DFT results

| Compound | Symmetry | Functional | Result | lab value |
|---|---|---|---|---|
| WC-type CrC | P-6m2 | r2SCAN | formation enthalpy 0.1 eV atom⁻¹ | - |
| Ta(BO₃)(TeO₃) | #143 | PBE | formation enthalpy -2.1 eV atom⁻¹ | - |
| KLiMn₂O₄ | #63 | r2SCAN+U+rVV10 | net magnetic moment μ 0.0 Bohr magnetons per atom | - |
| LiLuOF2 | P4/nmm | HSE06 | calculated minimum direct energy gap 6.57 eV | - |
| AgI | #139 | r2SCAN+rVV10 | formation enthalpy -0.2 eV atom⁻¹ | AgI (phase not stated): formation enthalpy -0.32 eV/atom (298 K) |
| CrSe2 | P-3m1 | r2SCAN+rVV10 | average volume per atom 20 Å³/atom | - |
| YCoSi₂ | #63 | r2SCAN | net magnetic moment μ 0.0 Bohr magnetons per atom | - |
| GdPt₂Be | #62 | r2SCAN | average volume per atom 16 Å³/atom | - |